Task: estimate the harmonic transition-state theory on r2SCAN+rVV10//rev-vdW-DF2 result for the reaction SiH3Cl* → SiH3* + Cl* on Si-terminated tetragonal MoSi2(112) precovered with 16.9 Si per nm² (1.24 nm² cell) (remark: the same calculation in rev-vdW-DF2 missed its lab check on clean surfaces' barriers; the layer has a lower arrangement that the search missed; the surface itself rearranges; counts from the reactant's rearranged layer).
Answer: log10 of the reaction probability per collision from the gas (300 °C) -5.5

Q: What does r²SCAN give for oxygen in an interstitial position (Oᵢ) in Al1 As1 (most stable configuration on the diffusion path) (remark: a rival form or path lies close; not checked against measurements)?
A: The isotropic principal value of the elastic dipole (positive if it expands the crystal) (charge -2, Fermi level at the valence band top) is 1.5 eV.

Q: What does transition-state theory on r2SCAN+rVV10 give for the reaction [C2H3O2]* + Ru(EtCp)(dmpd) → dmpd* + [C2H3O2]Ru(EtCp)* (Ru(EtCp)(dmpd) = (2,4-dimethylpentadienyl)(ethylcyclopentadienyl)ruthenium) at a full inhibitor layer of acetic acid (bound by AcOH → C2H3O2* + ½ H2; 5.6 per nm²) on clean TiN(100) (in-plane cell area 1.78 nm², pressure of the gas 10 Pa) (remark: not checked against measurements; from a constrained structure, not a true saddle; its electronic state is in doubt; with estimated vibrations)?
A: The Arrhenius activation energy of the reaction from the adsorbed state (250 °C) is 5.60 eV, the log10 of the prefactor of the reaction from the adsorbed state in s⁻¹ (250 °C) is 13.6 and the log10 of the rate constant of the reaction from the adsorbed state in s⁻¹ (250 °C) is -40.4.

Q: What does HSE06-D3(BJ)//r2SCAN+rVV10 give for the reaction [CH3O3S]* + Ru(tmm)(CO)3 → [CH3O3S]Ru(tmm)(CO)2* + CO (Ru(tmm)(CO)3 = tricarbonyl(trimethylenemethane)ruthenium) at a full inhibitor layer of methanesulfonic acid (bound by MeSO3H + OH* → CH3SO3* + H2O; 3.4 per nm²), less one molecule per cell, on amorphous SiO₂ surface bearing 4.1 OH groups per nm² (1.45 nm² of surface per supercell) (remark: not checked against measurements; one patch of a glass that a learned potential made; the slab has a lower form)?
A: The reaction energy (from the separated reactants to the adsorbed products) is 0.77 eV and the reaction energy (from the separated reactants to the separated products) is 1.08 eV.

Q: What does rev-vdW-DF2//r2SCAN+rVV10 give for B2H6 adsorbed on Si(100)-(2×1):Cl with one Cl per dimer atom (1.18 nm² of surface per supercell) (remark: not checked against measurements)?
A: The molecular adsorption energy (negative if bound) is -0.17 eV.

Task: estimate the r²SCAN result for a Ga atom (neighbours O at 1.77 and 1.83 Å; H at 1.75 Å; nearest metal Zn at 2.62 Å; 1.63 Å from the defect) with the most spin in its sphere at an O vacancy holding one H (charge 0; as H on metal; the missing O was bonded to 2 Ga and 1 Zn; nearest metals Ga at 1.6 Å, Ga at 1.9 Å, Zn at 2.5 Å, Zn at 3.0 Å and Zn at 3.3 Å) in amorphous Ga-Zn-O with Ga:Zn = 1:1 (remark: a learned potential made the glass; this form is never the stable one in HSE06).
Answer: net s spin on the atom (in its PAW sphere) 0.103 electrons, net p spin on the atom (in its PAW sphere) 0.111 electrons and net d spin on the atom (in its PAW sphere) 0.007 electrons

Task: estimate the scalar-relativistic r2SCAN result for a free pair of neutral iron and technetium atoms (lowest electronic state found, relative to the separated-atom limit) (remark: not checked against measurements; r2SCAN's free Tc atom has a configuration that isn't the lowest in CCSD(T)).
Answer: interaction energy (0.9 Å apart) 168.6 eV, interaction energy (1 Å apart) 98.27 eV, interaction energy (1.1 Å apart) 56.92 eV, interaction energy (1.2 Å apart) 32.04 eV, interaction energy (1.3 Å apart) 17.23 eV and interaction energy (1.4 Å apart) 8.599 eV

Task: estimate the ωB97M-V//ωB97X-D3(BJ) result for gaseous GaMe(NCO) (name: (isocyanato)(methyl)gallium).
Answer: Ga 4s share of the orbital emptied by vertical ionization 31 %, Ga 4p share of the orbital emptied by vertical ionization 29 %, C 2p share of the orbital emptied by vertical ionization 18 %, N 2p share of the orbital emptied by vertical ionization 7 %, share of the orbital emptied by vertical ionization that lies outside the free atoms' occupied shells 6 % and root-mean-square radius of the orbital emptied by vertical ionization 1.9 Å

Task: estimate the transition-state theory on rev-vdW-DF2//r2SCAN+rVV10 result for the reaction [C2H5O]* + Ru(tmm)(CO)3 → [C2H5O]Ru(tmm)(CO)2* + CO (Ru(tmm)(CO)3 = tricarbonyl(trimethylenemethane)ruthenium) at a full inhibitor layer of ethanol (bound by EtOH → C2H5O* + ½ H2; 5.9 per nm²) on bare Mo(110) (1.54 nm² cell, gas at 10 Pa) (remark: not checked against measurements; from a constrained structure, not a true saddle; the final products' energy is unknown; with estimated vibrations).
Answer: log10 of the net rate per site in s⁻¹, ignoring competing reactions (150 °C) -34.4, log10 of the net rate per site in s⁻¹, ignoring competing reactions (250 °C) -28.4 and log10 of the net rate per site in s⁻¹, ignoring competing reactions (350 °C) -24.3

Task: estimate the harmonic transition-state theory on r2SCAN+rVV10//rev-vdW-DF2 result for the reaction CHNC(CH3)NC* → CNC(CH3)NC* + H* on Ru(0001) (remark: the same calculation in rev-vdW-DF2 missed its lab check on barriers).
Answer: log10 of the forward rate constant in s⁻¹ (200 °C) 12.4, log10 of the forward rate constant in s⁻¹ (300 °C) 12.5, log10 of the forward rate constant in s⁻¹ (400 °C) 12.6 and log10 of the backward rate constant in s⁻¹ (300 °C, per site at unit coverages) 7.8

Q: What does rev-vdW-DF2 give for the reaction RuHCl(CO)₃* + H* → RuCl(CO)₃* + H₂* on Al-terminated RuAl(100) (remark: this method puts whole depositions too far uphill)?
A: The reaction energy (each species adsorbed separately) is 0.26 eV.

Q: What does GGA-PBEsol give for the Ti vacancy on Al-terminated L10 TiAl(111) (most stable termination, unreconstructed) (remark: not checked against measurements; its lowest form is 2 × Al vacancy plus Al on Ti's site plus Al adatom; uses lower magnetic states in which it wasn't relaxed; this ideal face wouldn't be stable in equilibrium)?
A: The effective formation energy (against the bulk, stoichiometric crystal at 300 °C) is -0.02 eV.

Q: What does ωB97X-D3(BJ) give for gaseous In(allyl)2 (name: bis(allyl)indium)?
A: The zero-point energy is 3.773 eV.

Q: What does r²SCAN give for an In atom (bonded to 6 O; 2.60 Å from the defect) at interstitial H (charge +1; as a hydroxyl; nearest metals Ga at 2.5 Å, In at 2.6 Å, In at 2.8 Å, Zn at 2.8 Å and Ga at 2.8 Å) in amorphous InGaZnO₄ (a-InGaZnO₄) (remark: not checked against measurements; a learned potential made the glass; without the cell's charged background, about 0.2 eV higher per unit of positive charge; with the core hole its sign may differ)?
A: The initial-state In 1s binding-energy shift (relative to its element's mean in the defect-free film) is 0.11 eV and the initial-state In 1s binding-energy shift (relative to the same atom without the defect) is 0.32 eV.

Task: estimate the r2SCAN+rVV10 result for La-doped monoclinic Hf₀.₅Zr₀.₅O₂ (P21/c) with 6.25% of cation sites doped, charge-compensating O vacancies on 1.56% of O sites and uncompensated O vacancies on a further 1.56% (σ = 0, single SQS configuration, Hf₁₅Zr₁₅La₂O₆₂) (remark: not checked against measurements).
Answer: calculated band gap (counting any defect levels) 0.59 eV

Q: What does DLPNO-CCSD(T)/CBS//B3LYP-D4 plus ωB97M-V/SMD solvation give for the aqueous reaction with reactants CH₃C(O)OOH and GeH(OH)(SiH₃)₂ and products CH₃COOH and Ge(OH)₂(SiH₃)₂ (1 M undissociated species in pure water, implicit solvent only) (remark: checked against only a few measurements)?
A: The Gibbs energy of reaction at 25 °C is -383.3 kJ/mol.

Q: What does r2SCAN+rVV10 give for a short-circuited Re(0001)/wurtzite Al₀.₆₇Sc₀.₃₃N(0001)/Re(0001) capacitor (8 cation planes thick, ordered alloy with zigzag chains of the rarer cation, hcp Re strained to fit the film, abrupt single-domain model, planes counted from the interface that the polarization points away from) (remark: not checked against measurements)?
A: The out-of-plane polar cation-anion offset in cation plane 7 is 0.50 Å and the out-of-plane polar cation-anion offset in cation plane 8 is 0.55 Å.

Task: estimate the r2SCAN-D4//rev-vdW-DF2 result for solid Sn(Me)Cl3 (molecular crystal, space group Pna21) (remark: the same calculation in rev-vdW-DF2 missed its lab check on differences between like compounds; melting and decomposition are ignored; this method overstates metal-organics' vapor pressures, on average over tenfold).
Answer: log10 of the vapor pressure in Pa (-25 °C) 1.4, log10 of the vapor pressure in Pa (25 °C) 3.6, log10 of the vapor pressure in Pa (75 °C) 5.1 and sublimation temperature at a vapor pressure of 1 Torr 263 K

Q: What does r²SCAN give for the nitrogen-nitrogen pair (NO–NO) in β-Ga₂O₃ (C2/m, #12) (charge-state-specific ground-state geometry) (remark: not checked against measurements)?
A: The relaxation volume (charge +2, Fermi level at the valence band top) is 5.5 Å³, the relaxation volume (charge +2, Fermi level at the conduction band bottom) is 20.0 Å³, the slope of the formation energy with tensile biaxial strain in the (001) plane (charge +2, Fermi level at the valence band top) is -41 meV/% and the slope of the formation energy with tensile strain under uniaxial stress along [100] (charge +2, Fermi level at the valence band top) is 71 meV/%.

Task: estimate the harmonic transition-state theory on rev-vdW-DF2 result for cleavage of chlorine from surface-bound SiCl₃N(CH₃)₂, with SiCl₂N(CH₃)₂ and Cl both staying adsorbed, on CoSi₂(111) terminated by silicon (remark: this method missed its lab check on barriers).
Answer: log10 of the forward rate constant in s⁻¹ (200 °C) 2.9, log10 of the forward rate constant in s⁻¹ (300 °C) 4.4, log10 of the forward rate constant in s⁻¹ (400 °C) 5.5, log10 of the backward rate constant in s⁻¹ (300 °C, per site at unit coverages) -3.8 and log10 of the reaction probability per collision from the gas (300 °C) -8.1

Q: What does LDA give for Mn-doped polar orthorhombic ZrO₂ (Pca2₁) with Mn on 9.38% of cation sites and charge-compensating vacancies on 4.69% of O sites (zero external stress, single Zr₂₉Mn₃O₆₁ SQS cell, concerted ferroelectric switching by O migration across the cation layers via Pbcm) (remark: not checked against measurements; a more distorted form of the stress-free polar phase is lower)?
A: The switching barrier is 135.8 meV per formula unit, the energy of the reversed state relative to the start, with the dopants left in place is 31.0 meV per formula unit and the spontaneous polarization (half the charge switched along c) is 73.4 μC/cm².

Q: What does rev-vdW-DF2 give for the Ir(CO)₃/Ir(111) adsorption system?
A: The shortest bond from adsorbate Ir to surface Ir is 2.61 Å, the shortest bond from adsorbate C to surface Ir is 1.99 Å, the longest Ir-C bond length within the adsorbate is 2.10 Å and the longest C-O bond length within the adsorbate is 1.18 Å.

Q: What does DD-PBE0 give for F on O's site in amorphous In-Ga-Zn oxide (In:Ga:Zn = 1:4:1) (at an O site originally bonded to Zn at 1.96 Å, Zn at 1.98 Å, Ga at 2.02 Å, In at 2.17 Å, Fermi level at the conduction band minimum, against ½F2 and ½O2) (remark: a learned potential made the glass; not checked against measurements; one site in one model)?
A: The formation energy (charge +1) is -0.07 eV and the formation energy (charge -1) is -0.50 eV.

Task: estimate the ωB97M-V//r2SCAN+rVV10 result for SiCl4 adsorbed on Ge(111), with one H on each top Ge atom (coverage 0.80 per nm², intact) (remark: not checked against measurements).
Answer: adsorption energy (negative if bound) -0.34 eV

Q: What does PBE0-D3(BJ) on r2SCAN+rVV10 geometries give for one CH4 molecule in H-free amorphous silicon oxycarbide with 9 at.% C (Si₄₂C₁₀O₆₄ model) (remark: not checked against measurements; the glass is a bond-switching model)?
A: The barrier to permeation (highest point of the easiest path through the glass, relative to the free gas, median over 5 cells) is 1.08 eV and the barrier to diffusion (highest point of the easiest path through the glass, relative to the lowest site, median over 5 cells) is 1.46 eV.

Task: estimate the ωB97M-V//ωB97X-D3(BJ) result for gaseous InMe(CH2tBu) (name: methyl(neopentyl)indium) (remark: not checked against measurements).
Answer: adiabatic ionization energy 5.52 eV

Task: estimate the optB88-vdW//rev-vdW-DF2 result for the reaction CHNH* → CH* + NH* on Si-terminated ZrSi2(021) (axes c < a < b) (remark: not checked against measurements).
Answer: reaction energy (each species adsorbed separately) -1.28 eV

Task: estimate the scalar-relativistic r2SCAN result for an isolated pair of neutral Xe and Lu atoms (lowest electronic state found, the interaction energy over the bare nuclei's repulsion) (remark: not checked against measurements).
Answer: screening function (1.5 Å apart) 0.00125, screening function (1.6 Å apart) 0.000946, screening function (1.8 Å apart) 0.000539, screening function (2 Å apart) 0.000308, screening function (2.2 Å apart) 0.000177 and screening function (2.4 Å apart) 9.99e-05

Task: estimate the ωB97M-V//ωB97X-D3(BJ) result for the gas-phase ion-pair formation e⁻ + SbH2Me → SbH2⁻ + CH3⁺ + e⁻ (remark: not checked against measurements).
Answer: thermochemical threshold energy at 0 K 10.80 eV

Q: What does r2SCAN+rVV10 give for polar orthorhombic (Pca21) ZrO2 with Y on 6.25% of the cation sites and compensating vacancies on 1.56% of the O sites ((111) film at -3% biaxial strain, one quasi-random Zr30Y2O63 cell, lowest unconstrained path found for polarization reversal in 32 formula units) (remark: not checked against measurements; the path passes a structure below both polar states)?
A: The switching barrier is 15.4 meV per formula unit.

Task: estimate the HSE06 on r2SCAN+rVV10 geometries result for wurtzite AlN with In on 33.3% of the cation sites ((0001) film at +2% biaxial strain, one quasi-random Al32In16N48 cell, lowest unconstrained path found for polarization reversal in 48 formula units) (remark: not checked against measurements).
Answer: switching barrier 83.3 meV per formula unit

Q: What does transition-state theory on optB88-vdW//r2SCAN+rVV10 give for tetrakis(dimethylamido)zirconium adsorbed on a full inhibitor layer of acetic acid (bound by AcOH → C2H3O2* + ½ H2; 6.7 per nm²) on clean (111) surface of copper (1.48 nm² of surface per supercell) (remark: not checked against measurements; with estimated vibrations)?
A: The log10 of the rate constant of molecular desorption in s⁻¹ (150 °C) is 11.0 and the log10 of the rate constant of molecular desorption in s⁻¹ (250 °C) is 12.5.